diamond-cubic germanium (Fd-3m, cubic), substitutional vanadium, at the measured lattice, charge -1, spin 1, about Td symmetry, nucleus: V with 4 Ge at 2.46 to 2.47 Å, part of the defect and with the most spin | PBEsol on HSE06 geometries (remark: transition-metal guests' couplings missed their lab check; the orbital term is left out, and may be large) | Fermi contact contribution to the ⁵¹V hyperfine coupling: -33.3 MHz | b(⁵¹V) (A∥ = a + 2b): 0.00 MHz
beta-Ga2O3 (C2/m), In on Ga's site next to interstitial O, in its lowest form at each charge | r2SCAN meta-GGA (remark: the pair may not be bound; the supercell may bias an open shell's anisotropy; not checked against measurements) | lowest principal elastic dipole moment at charge +1 and EF = Ev (positive sign: defect expands the lattice): 15.5 eV | intermediate principal double-force moment of the defect (elastic dipole, positive = expansive), charge +1, Fermi level at the top of the valence band: 19.9 eV | largest elastic dipole eigenvalue at charge +1, Fermi energy at the valence-band maximum (positive if the lattice expands): 20.4 eV
zinc-blende indium monophosphide (F-43m, cubic), Cr_In center, M_tot = 2 μ_B at q = +1, M_tot = 3 μ_B at q = 0 | HISS (remark: may be a broken-symmetry spin state; such values missed their lab check) | relaxation energy in charge state +1, from the equilibrium geometry of charge state 0: 0.17 eV | Huang–Rhys factor in charge state +1, starting from the geometry of charge state 0: 10 | energy of the effective phonon mode at charge +1, 1D configuration coordinate for the +1/0 transition: 15 meV | relaxation energy in charge state 0, from the equilibrium geometry of charge state +1: 0.19 eV | Huang–Rhys factor in charge state 0, starting from the geometry of charge state +1: 11 | energy of the effective phonon mode at charge 0, 1D configuration coordinate for the +1/0 transition: 16 meV
Nd-substituted polar orthorhombic ZrO2 with Nd on 6.25% of cation sites and 1.56% of the O sites vacant to compensate it, εxx = εyy = 0% referred to the polar phase's (111) plane, this phase's own lowest-energy orientation, one SQS realization, Zr30Nd2O63 | DFT (PBEsol) (remark: not checked against measurements; 4f levels left out) | calculated bandgap (counting any defect levels): 3.3 eV
α-quartz SiO2 (P3221), Sn on Si's site next to interstitial Li, in its lowest form at each charge | HSE06 hybrid DFT (remark: the supercell may bias an open shell's anisotropy; it may have changed its form; not checked against measurements) | E_form(ε_biax = +2%) − E_form(ε_biax = 0), (001) plane, q = 0: -373 meV
inward migration of nitrogen at the stepped (10-15) surface of ruthenium, N overlayer of areal density 4.9 nm⁻² (5 atoms per cell), most weakly held atom penetrating from its optimal site on the surface to its optimal site no more than 2.15 Å beneath it, remainder left adsorbed | r2SCAN+rVV10 + harmonic transition-state theory on rescaled rev-vdW-DF2 geometries and vibrations (remark: not checked against measurements; a lower route may have been missed) | log₁₀[k(200 °C)/s⁻¹]: -5.5 | log₁₀[k(300 °C)/s⁻¹]: -2.3 | log₁₀[k(400 °C)/s⁻¹]: 0.0
CH3OH* → CH3* + OH* on the Ir(111) surface with 1.9 (Cp) nm⁻² preadsorbed, surface cell area 1.61 nm² | rev-vdW-DF2 (remark: not checked against measurements; the layer has a lower arrangement that the search missed) | energy change of the surface reaction, each species adsorbed on its own: -0.21 eV
hydroxylated wurtzite ZnO(0001) (5.6 bridging OH/nm²), C atom (in C4H9O; bonded to 3 H and C; one of 3 alike) of the adsorbed product of the step OH* + tBuOH → OtBu* + H2O, at a coverage of 0.92/nm² | PBEsol ΔSCF on r2SCAN+rVV10 geometries (remark: the slab has an unscreened polarization field; the slab's own field lowers the top's lines by roughly 0.2 eV against the substrate's; the product may have lower forms) | EB(C 1s) (adsorbate-free surface E_vac = 0, calibrated to one experimental line): 288.38 eV
amorphous In-Ga-Zn oxide (In:Ga:Zn = 1:1:2), O atom (bonded to 2 In and 1 Zn; 3.49 Å from the defect) at an O vacancy with one H 3.1 Å away (charge -1; as H on metal; the missing O was bonded to 1 In, 1 Ga and 2 Zn; the metals nearest to the vacant site are In at 1.7 Å, In at 2.1 Å, Zn at 2.2 Å, Ga at 2.7 Å and Zn at 3.2 Å) | r2SCAN meta-GGA (remark: such values missed their lab check; a learned potential made the glass; metals trap two of the electrons, and in HSE06 such forms are almost never as stable as charge +1; includes a lasting rearrangement of the glass) | ¹⁷O quadrupole coupling constant (C_Q): 2.78 MHz | asymmetry parameter η of the electric field gradient tensor: 0.08
La on Hf's site near the interface of amorphous HfO2 on amorphous InGaZn4O7, 0.8 Å into the amorphous HfO2 from interface 1, at a site bonded to 5 O | HSE06 hybrid DFT (remark: one site in one model; a metastable level; involves a charge at which the stack's own anions bond to each other; this method missed its lab check) | +1/0 trap level above the valence band edge of amorphous InGaZn4O7: 2.38 eV | (+1/0) charge transition level below the CBM of amorphous InGaZn4O7: 0.09 eV | +1/0 trap level above the valence band edge of amorphous HfO2: 2.11 eV | (+1/0) charge transition level below the CBM of amorphous HfO2: 3.45 eV
Si3H8* → SiH3SiH2* + SiH3* on C54-TiSi2(111) (Si-terminated) with 10.3 CH3/nm² preadsorbed, surface cell area 1.36 nm² | rev-vdW-DF2 (remark: this method missed its lab check on clean surfaces' barriers; the layer has a lower arrangement that the search missed; the surface itself rearranges; may include a further rebuilding of the surface; only an estimate, as no saddle converged) | Ea,app (from the gas-phase reactant): 2.54 eV
a-InGaZnO (In:Ga:Zn = 1:2:1), Ga atom (neighbours O at 1.90, 1.92, 1.99 and 2.01 Å; H at 1.63 Å; nearest metal Ga at 2.84 Å; 1.63 Å from the defect) at interstitial H (charge -1; as H on metal; nearest metals Ga at 1.6 Å, Ga at 1.8 Å, Ga at 2.8 Å, In at 3.0 Å and Ga at 3.2 Å) | r2SCAN ΔSCF (remark: not checked against measurements; a learned potential made the glass; usually not the lowest form at this charge; without the cell's charged background, about 0.2 eV higher per unit of positive charge) | core-electron binding energy shift ΔCEBE of Ga 2p from the Ga mean in the defect-free film: -0.64 eV
tetragonal strontium titanium trioxide, Au_Ti center, charge -3, atom: Ti with 6 O at 1.75 to 2.10 Å, 4.6 Å from the defect | PBEsol ΔSCF on r2SCAN geometries (remark: such values missed their lab check, which had only other elements; less sure, as charge may have moved towards the hole) | binding-energy shift of the Ti 2p photoemission peak from its position in the defect-free material: -0.48 eV
α-aluminum(III) oxide (R-3c, rhombohedral), C_O-Cu_i complex, net charge +1, spin quantum number 1, approx. C1 local symmetry | DD-PBE0 on HSE06 geometries | integrated spin density summed over all Al sites: 0.14 electrons | integrated spin density summed over all C sites: 0.91 electrons | integrated spin density summed over all Cu sites: 0.57 electrons | integrated spin density summed over all O sites: 0.39 electrons
monoclinic hafnium(IV) oxide, Ti_Hf-H_i complex, M_tot = 0 μ_B at q = -1, M_tot = 1 μ_B at q = -2, metastable state at q = -1 | DD-r2SCAN (remark: one charge is never the lowest (negative U); the pair isn't bound at some charges; the host also self-traps holes; such values missed their lab check) | Eem^vert (h⁺ capture, initial q = -2): 3.15 eV | Franck-Condon photoionization energy for hole release from charge -1: 5.35 eV
sixth intermediate in the aqueous cleavage of the Si-N bond of Si(NH2)3-N(SiH3)2 (a cluster model of silicon nitride) by HF with H3PO4, 3 further explicit waters, etchant at 1 mol/L, its parts already together, associative path; at this point: adduct | B3LYP-D4/C-PCM | silicon–nitrogen separation along the bond to the leaving group: 1.814 angstrom